Calculated properties

Calculations on a SrInN(100) slab (P4/nmm, no. 129) (9.6 Å film) with vdW-DF2 (remark: doubtful) yield a DOS within ~0.2 eV of EF of 0.264 states/eV per atom.